First-principles data

DFT (r2SCAN) gives Ca3ScRhO6 [R-3c] an average partial charge on calcium by Bader partitioning of 1.58 e, an average partial charge on scandium by Bader partitioning of 1.99 e, an average partial charge on rhodium by Bader partitioning of 1.21 e and an average partial charge on oxygen by Bader partitioning of -1.32 e. DFT (r2SCAN) gives Cu₂Sr₄BaN₄ [P4/ncc, tetragonal] an average partial charge on barium by Bader partitioning of 1.33 e, an average partial charge on strontium by Bader partitioning of 1.39 e, an average partial charge on copper by Bader partitioning of 0.04 e and an average partial charge on nitrogen by Bader partitioning of -1.75 e. DFT (r2SCAN) predicts that Au₂Y₅Si₂ [Cmce, orthorhombic] has an average partial charge on yttrium by Bader partitioning of 1.62 e, an average partial charge on gold by Bader partitioning of -2.08 e and an average partial charge on silicon by Bader partitioning of -1.97 e. DFT (r2SCAN) gives Sn₇Ru₂Sr₃ [Cmmm, orthorhombic] an average partial charge on strontium by Bader partitioning of 1.36 e, an average partial charge on ruthenium by Bader partitioning of -0.98 e and an average partial charge on tin by Bader partitioning of -0.30 e. DFT (r2SCAN) gives Cu₄Li₃F₁₂ [Im3̄, cubic] an average partial charge on lithium by Bader partitioning of 0.93 e, an average partial charge on copper by Bader partitioning of 1.53 e and an average partial charge on fluorine by Bader partitioning of -0.74 e. DFT (r2SCAN) predicts that BiInAu₂ [Pm, monoclinic] has an average partial charge on gold by Bader partitioning of -0.65 e, an average partial charge on indium by Bader partitioning of 0.69 e and an average partial charge on bismuth by Bader partitioning of 0.60 e. DFT (r2SCAN) gives Pt₆Pd₅Zr [Immm, orthorhombic] an average partial charge on zirconium by Bader partitioning of 1.93 e, an average partial charge on palladium by Bader partitioning of 0.02 e and an average partial charge on platinum by Bader partitioning of -0.34 e. r2SCAN+rVV10 gives C18H16O3 [P21] an average partial charge on carbon by Bader partitioning of 0.11 e, an average partial charge on hydrogen by Bader partitioning of 0.10 e and an average partial charge on oxygen by Bader partitioning of -1.20 e. DFT (r2SCAN) gives PbHgCs₂ [Cmcm, orthorhombic] an average partial charge on cesium by Bader partitioning of 0.67 e, an average partial charge on mercury by Bader partitioning of -0.53 e and an average partial charge on lead by Bader partitioning of -0.80 e. DFT (r2SCAN) predicts that In₄Ag₉ [P4̄3m, cubic] has an average partial charge on silver by Bader partitioning of -0.18 e and an average partial charge on indium by Bader partitioning of 0.40 e. r2SCAN+U gives Cu₆Y₂Sr₂Ba₂O₁₃ [Fmm2, orthorhombic] an average partial charge on barium by Bader partitioning of 1.55 e, an average partial charge on strontium by Bader partitioning of 1.61 e, an average partial charge on yttrium by Bader partitioning of 2.24 e, an average partial charge on copper by Bader partitioning of 1.02 e and an average partial charge on oxygen by Bader partitioning of -1.30 e. DFT (r2SCAN) gives Na2ZrS3 [C2/m] an average partial charge on sodium by Bader partitioning of 0.86 e, an average partial charge on zirconium by Bader partitioning of 2.24 e and an average partial charge on sulfur by Bader partitioning of -1.32 e. r2SCAN+rVV10 gives Ca6PN [C2/m] an average partial charge on calcium by Bader partitioning of 0.87 e, an average partial charge on phosphorus by Bader partitioning of -2.31 e and an average partial charge on nitrogen by Bader partitioning of -2.14 e. r2SCAN+rVV10 predicts that GaRhCaSr [R3m, rhombohedral] has an average partial charge on strontium by Bader partitioning of 1.08 e, an average partial charge on calcium by Bader partitioning of 0.91 e, an average partial charge on rhodium by Bader partitioning of -1.68 e and an average partial charge on gallium by Bader partitioning of -0.31 e. DFT (r2SCAN) predicts that Zn₁₂Cu₅La₂ [R3̄m, rhombohedral] has an average partial charge on lanthanum by Bader partitioning of 1.41 e, an average partial charge on copper by Bader partitioning of -0.25 e and an average partial charge on zinc by Bader partitioning of -0.13 e. DFT (r2SCAN) gives magnesium aluminate (MgAl₂O₄) [Pnma, orthorhombic] an average partial charge on magnesium by Bader partitioning of 1.74 e, an average partial charge on aluminum by Bader partitioning of 2.58 e and an average partial charge on oxygen by Bader partitioning of -1.72 e. DFT (r2SCAN) predicts that YPS [Pnma] has an average partial charge on yttrium by Bader partitioning of 1.92 e, an average partial charge on phosphorus by Bader partitioning of -0.63 e and an average partial charge on sulfur by Bader partitioning of -1.30 e. r2SCAN+rVV10 gives CdNdCsTe₃ [Cmcm, orthorhombic] an average partial charge on cesium by Bader partitioning of 0.79 e, an average partial charge on neodymium by Bader partitioning of 1.78 e, an average partial charge on cadmium by Bader partitioning of 0.48 e and an average partial charge on tellurium by Bader partitioning of -1.01 e. DFT (r2SCAN) gives GaSc₅Sb₂ [I4/mcm, tetragonal] an average partial charge on scandium by Bader partitioning of 1.26 e, an average partial charge on gallium by Bader partitioning of -1.97 e and an average partial charge on antimony by Bader partitioning of -2.18 e. DFT (r2SCAN) predicts that PtRh₆Ba₃B₂ [R3̄m, rhombohedral] has an average partial charge on barium by Bader partitioning of 1.14 e, an average partial charge on rhodium by Bader partitioning of -0.43 e, an average partial charge on platinum by Bader partitioning of -0.96 e and an average partial charge on boron by Bader partitioning of 0.05 e. r2SCAN+U gives Fe₃NiLi₃O₈ [R3̄m, rhombohedral] an average partial charge on lithium by Bader partitioning of 0.91 e, an average partial charge on nickel by Bader partitioning of 1.51 e, an average partial charge on iron by Bader partitioning of 1.89 e and an average partial charge on oxygen by Bader partitioning of -1.24 e. DFT (r2SCAN) gives Co2PdSe4 [Fd-3m] an average partial charge on cobalt by Bader partitioning of 0.54 e, an average partial charge on palladium by Bader partitioning of 0.12 e and an average partial charge on selenium by Bader partitioning of -0.30 e. DFT (r2SCAN) gives TaLiSiO₅ [C2/c, monoclinic] an average partial charge on lithium by Bader partitioning of 0.91 e, an average partial charge on tantalum by Bader partitioning of 3.13 e, an average partial charge on silicon by Bader partitioning of 3.33 e and an average partial charge on oxygen by Bader partitioning of -1.48 e. DFT (r2SCAN) gives LaCo2Ga5 [Immm] an average partial charge on lanthanum by Bader partitioning of 1.51 e, an average partial charge on cobalt by Bader partitioning of -0.66 e and an average partial charge on gallium by Bader partitioning of -0.04 e.